Simulation summary

ScTaSb2Cl2 in P2/m / PBE+D3(BJ) / cell length a: 6.499 Å / cell length b: 3.140 Å / length of lattice vector c: 6.782 Å / density: 6.509 g/cm³ / ⟨dNN⟩: 2.635 Å / β (conventional cell): 95.14 degrees